- Ti6ZnBi (space group P-6m2, #187), substitutional lead impurity at the bismuth site, 1 in 6: r2SCAN+SOC (remark: doubtful: the average over energy may be far from the value at the Fermi level itself, and can even change the other way) average DOS within approximately ±0.4 eV of the Fermi level 1.083 states/eV per atom
- hexagonal Ti3Sn: MS0 average DOS within approximately ±0.4 eV of the Fermi level 1.098 states/eV per atom
- TaCo2In (space group Fm-3m, #225): r²SCAN theoretical band-gap energy 0.0 eV
- (001) Cd4SnS5 surface (space group I4/mmm, #139), 13.6 Å film: r²SCAN average DOS within approximately ±0.2 eV of the Fermi level 0.114 states/eV per atom
- thiogallate-type CdAl2Se4, substitutional gallium impurity at the aluminum site (site 1 of 2), 1 in 10: r²SCAN a-axis lattice constant 5.820 Å, c-axis length 10.77 Å, average nearest-neighbor distance at the 4-coordinate dopant site 2.420 Å, lattice volume change on a per-atom basis 0.041 %
- Zr2PbC (space group P63/mmc), (11-20) surface, 6.7 Å film: HSE06 theoretical band-gap energy 0.0 eV
- MnSeF (space group P3m1, #156), 2D sheet, 1 layer: r2SCAN+rVV10 average distance from each atom to its closest neighbor 2.279 Å, z_max − z_min of the atomic positions 2.553 Å, a-axis lattice constant 3.356 Å
- Fe4PdNi5 (space group Pmmm), (110) surface, 6.1 Å film: HSE03 total magnetic moment per atom 1.7 μB/atom
- Sr2AgB2S6 (space group C2/m, #12): TM formation energy from the elements -1.0 eV/atom
- Pb3SSeTe (space group C2/m, #12), substitutional phosphorus impurity at the sulfur site, 1 in 6: optB88-vdW theoretical largest spacing between adjacent energy levels near the Fermi level 0.415 eV, theoretical ε(lowest unoccupied) − ε(highest occupied) 0.000 eV
- ZrIrCuAl (space group F-43m), (110) surface, 6.6 Å film: MS1 workfunction 3.9 eV
- (010) ordered In0.6Ga0.4P0.2As0.8 surface (space group Cm, #8), 6.2 Å film: HSE06 average distance from each atom to its closest neighbor 2.474 Å, slab thickness d between the centres of the outermost atoms 4.775 Å, separation of the closest pair of atoms 2.323 Å
- (010) ordered Ga0.25Al0.75P0.5Sb0.5 surface (space group Cm, #8), 4.1 Å film: HISS electron affinity χ 3.5 eV
- HfS2 (space group Fd-3m): M06-HF theoretical band-gap energy 5.8 eV [measured: HfS2 (phase not stated): band gap 2.0 eV (bulk)]
- AuAsO4 (space group I-4, #82): r²SCAN (remark: doubtful) hole effective mass m_h* harmonically averaged over directions 3.749 mₑ
- ordered Hf0.5Ti0.5Se1.5Te0.5 (space group P21/m, #11), neutral tellurium on the hafnium site, 24-atom cell, from the pure elements: r²SCAN (remark: doubtful: it includes the strain energy of another functional's geometry) defect formation enthalpy ΔH_f 4.8 eV
- Pd6SnTe2 (space group P-62m), (10-10) surface, 12.9 Å film: LDA workfunction 4.7 eV
- (110) LaRhGe surface (space group I41md, #109), 6.1 Å film: HSE06 theoretical band-gap energy 0.0 eV
- (100) CaFeO2Cl surface (space group C2/m, #12), 14.1 Å film: PBEsol (remark: not the ground state) average DOS within approximately ±0.2 eV of the Fermi level 0.420 states/eV per atom, spin polarization near E_F -55.19 %, maximum local spin moment 3.122 Bohr magnetons
- KNa2Au3C6 (space group C2/m, #12): r²SCAN bulk modulus B 46 GPa
- CaRu2BGe2 (space group P4/mmm, #123): PBEsol+DMFT long-time d-shell moment in the paramagnet (maximum over sites) 0.075 Bohr magnetons, max. d-shell μ_inst 1.433 Bohr magnetons
- ordered Sn0.125Ge0.75Si0.125 (space group Pm, #6): r2SCAN+rVV10 theoretical ε(lowest unoccupied) − ε(highest occupied) 0.000 eV
- K4AuCuAs2 (space group C2/m), neutral K vacancy, 32-atom cell, from the pure elements: rev-vdW-DF2 (remark: doubtful: it includes the strain energy of another functional's geometry) defect formation enthalpy ΔH_f 1.4 eV
- Hf4RhAu (space group P4/mmm, #123), substitutional titanium impurity at the hafnium site (13-fold site), 1 in 16: PET-OMat-S (machine-learned potential) energy of substitution 0.2 eV